Calculated properties

1. α-titanium tribromide, isolated sheet, N = 2 layers: PBE+D3(BJ) cleavage energy 0.27 J/m²